crystal, system, method, remark, absolute energy difference between the two domains [eV]
a vacancy of O at the 180° domain wall on (100) in polar orthorhombic (Pca21) Hf0.5Zr0.5O2, "with the tetragonal pattern kept and the polar layers in register, cations ordered in planes that alternate along c, charge +2, defect at (0.25, 0.25, 0.25) of the non-polar parent's cell, 4-fold O site, one defect per 51 Å² of wall", r²SCAN+rVV10, "not checked against measurements; the periodic cell distorts the wall's potential step; uncorrected for its images' field, which can attract the wall", 0.039
La_Hf–V_O pair at the 180° domain wall lying in the (100) plane of the polar o-phase (Pca2₁) of HfO2, "X_2^- mode keeps its sign across the DW, polar layers unshifted, q = +1, pair at (0.5, 0, 0.5) and (0.25, -0.25, 0.25) in the nonpolar reference cell, O_3c site, 1 pair/51 Å² of DW", LDA on r²SCAN+rVV10 geometries, "not checked against measurements; the defect changes its form as the wall passes; uncorrected for its images' field, which can attract the wall", 0.871
Al-for-Hf substitution at the (010)-plane 180° ferroelectric domain wall in o-phase (Pca2_1) Hf0.5Zr0.5O2, "with the tetragonal pattern kept and the polar layers in register, cations ordered in planes that alternate along c, at -2% biaxial strain across the polar axis, charge -1, defect at (0, 0, 0) of the non-polar parent's cell, one defect per 53 Å² of wall", r²SCAN+rVV10, "not checked against measurements; the periodic cell distorts the wall's potential step; uncorrected for its images' field, which can attract the wall", 0.014
Y in place of Zr paired with a vacancy of O at the 180° domain wall on (100) in polar orthorhombic (Pca21) ZrO2, "with the tetragonal pattern reversed and the polar layers in register, charge +1, defect at (0, 0, 0) and (0.25, -0.25, 0.25) of the non-polar parent's cell, 3-fold O site, one defect per 51 Å² of wall", LDA on r²SCAN+rVV10 geometries, "not checked against measurements; the defect changes its form as the wall passes; uncorrected for its images' field, which can attract the wall", 0.005